Relaxed structures from a DFT study of interstitial O at the As core of the Frank partial of vacancy type in GaAs (F-43m)

They can include metastable forms and reference structures, such as a clean host or a free molecule. Learned potentials proposed many of the starting structures, and made any amorphous part.

The host after the guest has left (308 As and 308 Ga atoms), relaxed in r2SCAN:
616
Lattice="21.3215 -21.2769 -1.8854 20.0624 21.2769 1.9412 0 0 16.0337" pbc="T T T"
Ga 10.262 -3.683 -0.068
Ga 26.332 -11.065 0.042
As 26.315 -8.597 0.038
As 19.385 -8.494 0.047
Ga 21.71 -7.754 0.047
Ga 28.559 -7.608 0.015
Ga 14.823 -7.421 0.038
As 33.09 -7.422 0.043
Ga 7.855 -6.673 0.036
As 21.708 -5.307 0.038
As 28.512 -5.198 0.025
As 14.856 -4.998 0.027
Ga 24.011 -4.545 0.037
Ga 17.195 -4.344 0.047
As 7.895 -4.211 0.021
Ga 30.553 -3.87 0.04
Ga 3.338 -2.985 0.023
As 24.095 -2.109 0.027
Ga 29.535 -1.69 0.034
Ga 26.358 -1.22 0.018
Ga 12.687 -0.847 -0.018
As 3.476 -0.503 0.032
As 37.712 -0.341 0.05
As 19.114 -18.333 0.092
Ga 21.504 -17.575 0.095
As 21.608 -15.113 0.074
Ga 23.975 -14.341 0.067
Ga 16.956 -14.094 0.071
As 23.999 -11.877 0.055
As 17.01 -11.629 0.055
Ga 19.359 -10.945 0.059
Ga 12.433 -10.417 0.07
As 12.45 -7.966 0.073
Ga 35.281 -6.236 0.062
As 35.284 -3.713 0.055
Ga 37.64 -2.836 0.058
As 17.252 -1.925 0.059
Ga 19.565 -1.176 0.052
As 12.764 1.458 0.741
Ga 29.824 -10.679 1.902
As 9.781 9.759 1.887
Ga 11.64 11.367 1.939
Ga 27.55 -14.331 2.036
As 27.564 -11.819 2.02
As 29.797 -8.187 2.011
Ga 25.17 -7.773 2.038
As 8.956 -7.589 2.048
Ga 11.307 -6.995 2.048
Ga 31.895 -6.766 2.04
As 25.153 -5.317 2.04
As 11.321 -4.514 2.04
Ga 20.616 -4.459 2.05
Ga 27.41 -4.378 2.026
As 31.89 -4.251 2.044
Ga 13.739 -4.192 2.038
As 4.481 -3.867 2.029
Ga 6.867 -3.23 2.036
As 20.694 -2.022 2.046
As 27.716 -1.945 2.03
As 13.726 -1.807 2.007
Ga 23 -1.252 2.041
Ga 16.088 -1.093 2.039
As 7.121 -0.737 2.031
As 34.067 -0.291 2.042
Ga 4.776 0.263 2.015
Ga 31.872 1.001 2.029
As 23.007 1.175 2.042
As 16.265 1.307 2.046
Ga 25.308 1.955 2.033
Ga 18.534 2.1 2.046
As 4.97 2.746 2.003
Ga 7.383 3.464 2.013
As 32.158 3.482 2.021
Ga 34.544 4.038 2.022
As 25.296 4.361 2.023
As 18.507 4.53 2.041
Ga 27.643 4.924 2.019
Ga 20.805 5.304 2.027
As 7.445 5.977 1.956
Ga 9.891 6.539 2.018
As 34.66 6.523 2.009
As 27.726 7.355 2.004
As 13.978 7.665 1.985
As 20.84 7.741 2.001
Ga 30.105 7.855 2.006
Ga 23.155 8.474 2.001
Ga 16.249 8.569 1.985
As 30.127 10.31 1.995
As 23.181 10.914 1.985
As 16.284 11.023 1.967
Ga 25.522 11.586 1.988
Ga 18.591 11.856 1.972
As 25.552 14.03 1.975
As 18.626 14.317 1.961
Ga 20.964 15.092 1.967
As 21.031 17.553 1.958
As 22.696 -18.407 2.101
Ga 17.945 -17.478 2.093
As 25.176 -15.157 2.058
As 18.076 -14.999 2.078
Ga 20.442 -14.27 2.076
As 20.495 -11.806 2.065
As 13.555 -11.342 2.064
Ga 22.838 -11.045 2.057
Ga 15.91 -10.728 2.066
As 22.854 -8.584 2.051
As 15.933 -8.283 2.058
Ga 18.278 -7.63 2.057
As 18.302 -5.194 2.053
Ga 34.054 -2.917 2.051
Ga 38.951 0.465 2.052
Ga 13.759 5.253 2.081
As 11.361 4.492 2.175
As 12.744 1.446 3.28
As 19.967 20.88 3.948
Ga 26.335 -11.06 4.023
As 26.313 -8.594 4.039
As 12.453 -7.952 4.032
Ga 28.547 -7.593 4.009
As 28.508 -5.187 4.027
Ga 24.016 -4.549 4.049
Ga 30.551 -3.864 4.041
Ga 3.342 -2.976 4.029
As 17.253 -1.911 4.029
Ga 29.533 -1.687 4.014
Ga 19.566 -1.17 4.036
Ga 26.36 -1.228 4.048
Ga 12.687 -0.855 4.014
As 3.486 -0.494 4.007
Ga 1.157 0.398 3.995
As 30.532 0.507 4.039
Ga 35.361 0.53 4.037
Ga 21.874 2.018 4.038
Ga 15.041 2.132 3.951
As 35.624 3.059 4.031
Ga 3.773 3.643 3.987
As 28.731 4.116 4.044
As 15.057 4.527 4.016
As 21.904 4.452 4.033
Ga 31.121 4.478 4.038
Ga 24.213 5.191 4.042
Ga 17.352 5.358 4.02
As 31.215 6.934 4.016
Ga 33.58 7.477 4.017
As 24.271 7.619 4.003
As 17.408 7.789 3.991
Ga 26.611 8.266 3.987
Ga 12.791 8.375 3.985
Ga 19.713 8.582 3.997
As 26.641 10.698 3.985
As 12.898 10.797 3.952
As 19.737 11.03 3.98
Ga 29.016 11.231 3.996
Ga 15.129 11.809 3.974
Ga 22.064 11.784 3.985
As 22.107 14.239 3.974
As 15.155 14.282 3.957
Ga 24.458 14.942 3.981
Ga 17.468 15.145 3.963
As 17.503 17.613 3.952
Ga 19.868 18.403 3.958
As 19.118 -18.333 4.1
Ga 21.508 -17.575 4.103
As 21.609 -15.113 4.079
Ga 23.976 -14.344 4.065
Ga 16.955 -14.099 4.083
As 24.003 -11.879 4.054
As 17.011 -11.632 4.077
Ga 19.361 -10.946 4.071
Ga 12.441 -10.404 4.053
As 19.387 -8.494 4.067
Ga 21.714 -7.756 4.058
Ga 14.823 -7.4 4.07
As 33.068 -7.412 4.065
Ga 7.855 -6.666 4.055
Ga 35.273 -6.235 4.068
As 21.712 -5.308 4.059
As 14.851 -4.971 4.068
Ga 17.195 -4.333 4.054
As 7.892 -4.199 4.059
Ga 10.259 -3.678 4.14
As 35.279 -3.711 4.057
Ga 37.637 -2.836 4.066
As 24.096 -2.113 4.055
As 37.71 -0.34 4.055
Ga 8.218 0.064 4.131
As 26.388 1.153 4.056
As 19.579 1.262 4.066
As 8.536 2.554 4.071
Ga 11.006 3.062 4.092
As 10.967 6.827 4.172
As 10.333 -1.252 4.752
Ga 28.607 1.827 4.803
Ga 9.517 7.609 5.871
As 9.535 10.075 5.921
Ga 29.675 -10.546 6.025
As 29.757 -8.091 6.05
Ga 25.173 -7.775 6.048
As 25.162 -5.32 6.05
Ga 27.417 -4.379 6.04
As 4.463 -3.861 6.038
As 27.742 -1.948 6.043
As 13.863 -1.603 6.01
Ga 16.203 -1.029 6.036
Ga 4.662 0.34 6.023
Ga 31.932 0.881 6.04
As 16.093 1.377 6.037
Ga 25.203 1.913 6.048
Ga 18.413 2.122 6.039
As 4.963 2.825 6.003
As 32.156 3.419 6.03
Ga 7.379 3.644 6.027
Ga 34.531 4.029 6.034
As 25.328 4.341 6.031
As 18.471 4.549 6.037
Ga 27.662 5.057 6.025
Ga 20.781 5.3 6.026
As 7.391 6.199 5.952
As 34.659 6.515 6.024
As 27.711 7.453 6.012
As 14.013 7.588 5.961
As 20.85 7.739 5.995
Ga 30.109 7.875 6.014
Ga 16.266 8.547 6.006
Ga 23.164 8.478 6.002
As 30.136 10.326 6.004
As 23.185 10.917 5.99
As 16.291 11.006 5.975
Ga 11.683 11.376 5.954
Ga 25.53 11.571 5.995
Ga 18.596 11.854 5.984
As 25.557 14.022 5.987
As 18.628 14.316 5.969
Ga 20.967 15.095 5.975
As 21.035 17.556 5.963
As 22.698 -18.401 6.116
Ga 17.946 -17.481 6.101
As 25.144 -15.142 6.091
As 18.078 -15.003 6.087
Ga 20.442 -14.272 6.083
Ga 27.496 -14.297 6.069
As 20.501 -11.809 6.072
As 27.497 -11.786 6.062
As 13.547 -11.314 6.072
Ga 22.843 -11.048 6.062
Ga 15.906 -10.716 6.083
As 22.859 -8.588 6.059
As 15.925 -8.265 6.086
As 8.974 -7.591 6.055
Ga 18.272 -7.616 6.072
Ga 11.357 -7.106 6.059
Ga 31.889 -6.726 6.059
As 18.283 -5.177 6.073
As 11.406 -4.678 6.054
Ga 20.601 -4.454 6.064
As 31.881 -4.219 6.058
Ga 13.744 -4.04 6.054
Ga 6.826 -3.188 6.056
Ga 34.069 -2.923 6.061
As 20.643 -2.016 6.067
Ga 22.961 -1.258 6.056
As 6.909 -0.658 6.077
As 34.129 -0.316 6.051
Ga 38.96 0.464 6.06
As 22.917 1.171 6.063
Ga 13.954 5.148 6.081
As 11.987 3.591 6.374
As 10.356 -1.21 7.273
Ga 28.609 1.834 7.275
Ga 12.664 -0.493 7.834
Ga 8.329 0.199 7.942
As 10.663 6.978 7.889
As 7.91 -4.182 8.037
Ga 10.269 -3.63 7.952
Ga 3.352 -2.955 8.043
Ga 26.362 -1.225 8.038
Ga 1.16 0.404 8.033
As 30.532 0.513 8.04
As 26.394 1.156 8.033
As 35.625 3.056 8.039
Ga 3.773 3.66 8.007
As 28.732 4.128 8.013
As 21.888 4.456 8.035
Ga 31.124 4.483 8.018
Ga 24.202 5.19 8.014
As 31.217 6.939 8.017
Ga 33.58 7.496 8.022
As 24.266 7.619 8.011
As 17.474 7.813 7.994
Ga 12.844 8.241 7.96
Ga 26.608 8.265 8.032
Ga 19.764 8.602 7.999
As 12.879 10.702 7.953
As 26.64 10.697 8.011
As 19.76 11.045 7.987
Ga 29.013 11.232 8.007
Ga 15.116 11.78 7.969
Ga 22.082 11.796 7.993
As 22.113 14.249 7.982
As 15.143 14.265 7.96
Ga 24.461 14.948 7.986
Ga 17.463 15.139 7.968
As 17.503 17.611 7.959
Ga 19.875 18.408 7.966
As 19.992 20.886 7.957
As 19.114 -18.335 8.109
Ga 21.503 -17.574 8.115
As 21.594 -15.113 8.095
Ga 23.95 -14.337 8.092
Ga 16.962 -14.098 8.092
As 23.98 -11.874 8.079
As 17.02 -11.632 8.081
Ga 26.297 -11.042 8.069
Ga 19.37 -10.946 8.079
Ga 12.439 -10.403 8.086
As 26.298 -8.581 8.066
As 19.394 -8.494 8.071
As 12.45 -7.945 8.092
Ga 21.72 -7.757 8.067
Ga 28.521 -7.562 8.062
As 33.071 -7.415 8.061
Ga 14.805 -7.339 8.08
Ga 7.868 -6.653 8.053
Ga 35.278 -6.237 8.076
As 21.716 -5.309 8.062
As 28.496 -5.165 8.063
As 14.816 -4.884 8.089
Ga 24.021 -4.551 8.057
Ga 17.173 -4.293 8.072
Ga 30.549 -3.857 8.068
As 35.28 -3.713 8.071
Ga 37.638 -2.837 8.074
As 24.099 -2.114 8.052
As 17.199 -1.866 8.096
Ga 29.532 -1.68 8.06
Ga 19.526 -1.151 8.077
As 3.497 -0.469 8.054
As 37.711 -0.342 8.066
Ga 35.362 0.528 8.063
As 19.499 1.282 8.071
Ga 21.816 2.023 8.065
Ga 14.991 2.168 8.085
As 8.559 2.843 8.059
As 15.144 4.563 8.114
Ga 17.413 5.392 8.069
As 12.579 1.927 8.188
Ga 10.581 4.496 8.184
Ga 9.477 7.639 9.858
As 9.524 10.092 9.926
Ga 11.688 11.377 9.941
As 4.505 -3.837 10.043
Ga 6.892 -3.176 10.041
As 13.568 -1.434 10.029
As 7.176 -0.655 10.026
Ga 4.814 0.317 10.032
Ga 31.875 1.002 10.048
As 22.98 1.181 10.047
Ga 25.289 1.957 10.044
As 4.968 2.82 10.033
As 32.16 3.483 10.038
Ga 34.547 4.038 10.04
As 25.288 4.364 10.036
Ga 27.638 4.928 10.035
Ga 20.807 5.307 10.05
As 7.374 6.208 9.981
As 34.665 6.523 10.027
As 27.726 7.36 10.022
As 14.114 7.682 9.951
As 20.857 7.747 10.014
Ga 30.107 7.861 10.023
Ga 23.169 8.48 10.016
Ga 16.359 8.61 9.991
As 30.133 10.317 10.012
As 23.195 10.923 10
As 16.318 11.049 9.975
Ga 25.533 11.598 10.005
Ga 18.623 11.88 9.987
As 25.566 14.045 9.992
As 18.641 14.335 9.976
Ga 20.98 15.11 9.984
As 21.045 17.57 9.975
As 22.691 -18.405 10.125
Ga 17.946 -17.483 10.112
As 25.134 -15.151 10.101
As 18.078 -15.005 10.099
Ga 20.443 -14.273 10.104
Ga 27.476 -14.299 10.086
As 20.499 -11.81 10.089
As 27.493 -11.792 10.082
As 13.557 -11.336 10.078
Ga 22.839 -11.047 10.092
Ga 15.909 -10.713 10.077
Ga 29.689 -10.584 10.071
As 22.854 -8.588 10.077
As 15.931 -8.259 10.066
As 29.762 -8.125 10.068
Ga 25.167 -7.773 10.078
As 8.97 -7.57 10.062
Ga 18.278 -7.612 10.069
Ga 11.321 -6.957 10.063
Ga 31.896 -6.753 10.071
As 25.155 -5.318 10.068
As 18.291 -5.172 10.063
As 11.317 -4.465 10.056
Ga 20.609 -4.449 10.062
Ga 27.406 -4.367 10.072
As 31.887 -4.244 10.067
Ga 13.678 -3.906 10.058
Ga 34.056 -2.915 10.07
As 20.673 -2.01 10.058
As 27.717 -1.937 10.062
Ga 22.984 -1.248 10.055
Ga 16.006 -0.999 10.074
As 34.068 -0.29 10.059
Ga 38.951 0.464 10.068
As 16.061 1.398 10.133
Ga 18.386 2.12 10.087
Ga 7.358 3.638 10.052
As 18.505 4.547 10.072
Ga 13.993 5.29 10.135
As 11.569 4.777 10.542
As 10.879 6.927 11.689
Ga 12.935 8.326 11.932
As 12.9 10.754 11.945
As 12.452 -7.942 12.041
As 14.822 -4.895 12.024
Ga 3.35 -2.964 12.039
As 17.211 -1.88 12.033
Ga 29.534 -1.686 12.036
Ga 19.535 -1.156 12.045
As 3.495 -0.479 12.007
Ga 1.16 0.399 12.01
Ga 21.846 2.024 12.041
As 35.624 3.057 12.049
Ga 3.762 3.649 12.027
As 31.217 6.938 12.032
Ga 33.583 7.481 12.032
As 24.273 7.624 12.024
As 17.462 7.805 12.012
Ga 26.615 8.274 12.007
Ga 19.756 8.598 12.016
As 26.649 10.708 12.003
As 19.76 11.046 11.996
Ga 29.025 11.246 12.012
Ga 15.143 11.801 11.975
Ga 22.084 11.801 12.001
As 15.153 14.275 11.967
As 22.124 14.258 11.989
Ga 24.477 14.964 11.996
Ga 17.471 15.144 11.977
As 17.503 17.612 11.967
Ga 19.871 18.406 11.973
As 19.968 20.883 11.963
As 19.116 -18.336 12.12
Ga 21.504 -17.578 12.128
As 21.609 -15.116 12.112
Ga 23.976 -14.345 12.121
Ga 16.954 -14.102 12.097
As 23.999 -11.88 12.099
As 17.012 -11.636 12.081
Ga 26.329 -11.06 12.111
Ga 19.359 -10.946 12.087
Ga 12.445 -10.396 12.065
As 26.308 -8.593 12.084
As 19.386 -8.494 12.074
Ga 21.711 -7.754 12.076
Ga 28.54 -7.589 12.088
As 33.076 -7.436 12.07
Ga 14.808 -7.345 12.05
Ga 7.854 -6.666 12.065
Ga 35.277 -6.243 12.083
As 21.709 -5.307 12.068
As 28.506 -5.185 12.073
Ga 24.012 -4.545 12.068
Ga 17.177 -4.303 12.059
As 7.889 -4.2 12.061
Ga 30.552 -3.863 12.072
As 35.281 -3.717 12.071
Ga 37.638 -2.838 12.083
As 24.093 -2.109 12.064
Ga 26.354 -1.219 12.066
As 37.71 -0.342 12.071
As 30.535 0.508 12.056
Ga 35.361 0.527 12.055
As 26.39 1.16 12.06
As 19.54 1.275 12.063
As 8.549 2.609 12.062
As 28.732 4.121 12.057
As 21.903 4.458 12.055
Ga 31.123 4.481 12.053
As 15.111 4.554 12.139
Ga 24.213 5.195 12.059
Ga 17.398 5.373 12.077
Ga 10.253 -3.681 12.162
Ga 12.612 -0.579 12.204
Ga 8.247 0.088 12.159
Ga 14.901 2.171 12.175
Ga 10.971 3.235 12.342
As 10.314 -1.276 12.796
Ga 28.609 1.83 12.812
As 12.688 1.674 13.071
Ga 9.546 7.391 13.786
As 7.39 6.11 13.941
As 9.599 9.923 13.884
As 4.447 -3.882 14.05
As 13.862 -1.658 14.046
As 6.879 -0.715 14.048
Ga 4.648 0.315 14.046
Ga 25.211 1.919 14.05
As 4.968 2.798 14.032
As 32.156 3.418 14.046
Ga 7.404 3.545 14.046
As 25.333 4.347 14.046
Ga 27.667 5.06 14.041
As 34.658 6.514 14.04
As 27.714 7.456 14.03
As 14.082 7.669 13.969
As 20.85 7.742 14.029
Ga 30.111 7.88 14.03
Ga 23.165 8.48 14.027
Ga 16.328 8.596 14.007
As 30.139 10.332 14.019
As 23.186 10.919 14.01
As 16.312 11.04 13.987
Ga 11.699 11.343 13.953
Ga 25.531 11.572 14.012
Ga 18.616 11.873 13.996
As 25.557 14.023 14.002
As 18.638 14.33 13.984
Ga 20.976 15.104 13.989
As 21.042 17.565 13.977
As 22.702 -18.408 14.134
Ga 17.942 -17.482 14.119
As 25.2 -15.161 14.118
As 18.074 -15.003 14.104
Ga 20.438 -14.273 14.107
Ga 27.591 -14.343 14.111
As 20.494 -11.809 14.092
As 27.573 -11.831 14.095
As 13.544 -11.316 14.085
Ga 22.834 -11.044 14.092
Ga 15.903 -10.72 14.077
Ga 29.846 -10.718 14.13
As 22.853 -8.584 14.08
As 15.922 -8.271 14.053
As 29.809 -8.216 14.053
Ga 25.166 -7.769 14.08
As 8.969 -7.596 14.069
Ga 18.269 -7.621 14.074
Ga 11.355 -7.119 14.076
Ga 31.894 -6.767 14.077
As 25.156 -5.314 14.07
As 18.282 -5.183 14.062
As 11.412 -4.699 14.064
Ga 20.598 -4.455 14.067
Ga 27.41 -4.369 14.069
As 31.891 -4.249 14.07
Ga 13.76 -4.078 14.069
Ga 6.811 -3.228 14.057
Ga 34.07 -2.934 14.077
As 20.645 -2.019 14.058
As 27.737 -1.94 14.061
Ga 22.96 -1.255 14.061
Ga 16.196 -1.049 14.085
As 34.128 -0.322 14.067
Ga 38.96 0.461 14.076
Ga 31.933 0.88 14.056
As 22.929 1.173 14.05
As 16.163 1.358 14.116
Ga 18.464 2.112 14.093
Ga 34.53 4.028 14.05
As 18.493 4.541 14.087
Ga 13.946 5.262 14.146
Ga 20.796 5.303 14.061
As 11.556 4.673 14.487
As 10.329 -1.266 15.319
Ga 28.609 1.83 15.285
As 10.867 6.83 15.719
Ga 8.223 0.045 15.963
As 26.392 1.16 16.043
As 8.562 2.528 16.046
Ga 3.784 3.639 16.033
As 28.734 4.124 16.028
Ga 31.124 4.481 16.034
Ga 24.216 5.193 16.035
As 31.216 6.938 16.033
Ga 33.577 7.495 16.037
As 24.267 7.62 16.034
As 17.425 7.792 16.031
Ga 12.887 8.318 15.954
Ga 19.726 8.584 16.028
As 26.637 10.695 16.028
As 12.888 10.756 15.975
As 19.742 11.031 16.007
Ga 29.01 11.23 16.023
Ga 15.127 11.796 15.984
Ga 22.066 11.782 16.012
As 22.1 14.235 15.998
As 15.151 14.276 15.977
Ga 24.448 14.931 16.001
Ga 17.469 15.143 15.986
As 17.505 17.613 15.975
Ga 19.876 18.406 15.981
As 19.992 20.884 15.971
Ga 1.154 0.397 16.05
As 30.531 0.507 16.054
Ga 35.36 0.526 16.079
As 19.599 1.255 16.074
Ga 21.888 2.018 16.076
As 35.622 3.054 16.055
As 21.909 4.452 16.059
Ga 17.363 5.359 16.092
Ga 26.609 8.264 16.051
Ga 15.073 2.146 16.153
As 15.065 4.546 16.158
Ga 11.016 3.11 16.279
